First-principles data

| Formula | Space group | Theory | Result |
|---|---|---|---|
| tetragonal Ta$_{4}$GaP | P4/mcc | r2SCAN meta-GGA | nearest-neighbour bond length d(Ta–P) 2.55 angstrom; nearest-neighbour Ga–Ga distance 2.56 angstrom |
| orthorhombic LiNiCo$_{2}$F$_{8}$ | Cmmm | r²SCAN+U | average Bader charge of Li 0.93 e; average Bader charge of Ni 1.52 e; average Bader charge of Co 1.80 e; average Bader charge of F -0.75 e |
| hexagonal Ca$_{2}$Rh$_{12}$Si$_{7}$ | P$\bar{6}$ | r2SCAN meta-GGA | interband contribution to ε$_{2}$ at 3 eV 13; interband contribution to ε$_{2}$ at 5 eV 6.2 |
| NaInGeTe4 | I-4 | r²SCAN + spin-orbit coupling | electronic band gap at the r2SCAN+SOC level 0.95 eV |